With transition-state theory on optB88-vdW//r2SCAN+rVV10, we obtain for bis(cyclopentadienyl)dimethylhafnium adsorbed on a full inhibitor layer of ethanol (bound by EtOH → C2H5O* + ½ H2; 6.7 per nm²), less one molecule per cell, on clean (110) facet of W (1.48 nm² supercell) (remark: not checked against measurements; the reference layer relaxed to a lower form; with estimated vibrations) an Arrhenius activation energy for molecular desorption (250 °C) of 0.69 eV, a common logarithm of k$_{des}$ in s⁻¹ for the molecularly adsorbed species leaving intact at 150 °C of 9.6, a common logarithm of k$_{des}$ in s⁻¹ for the molecularly adsorbed species leaving intact at 250 °C of 11.2 and a common logarithm of k$_{des}$ in s⁻¹ for the molecularly adsorbed species leaving intact at 350 °C of 12.2.
Calculations on tetrakis(tert-butoxo)hafnium adsorbed on a full inhibitor layer of acetylacetone (enol) (bound by Hacac + OH* → C5H7O2* + H2O; 3.3 per nm²) on a-HfO$_{2}$ (6.7 OH/nm²) (1.19 nm² supercell) with transition-state theory on optB88-vdW//r2SCAN+rVV10 (remark: not checked against measurements; crowded by its periodic images; one patch of a glass that a learned potential made; with estimated vibrations) yield an Arrhenius activation energy for molecular desorption (250 °C) of 1.35 eV, a common logarithm of k$_{des}$ in s⁻¹ for the molecularly adsorbed species leaving intact at 150 °C of 4.7, a common logarithm of k$_{des}$ in s⁻¹ for the molecularly adsorbed species leaving intact at 250 °C of 7.8 and a common logarithm of k$_{des}$ in s⁻¹ for the molecularly adsorbed species leaving intact at 350 °C of 9.9.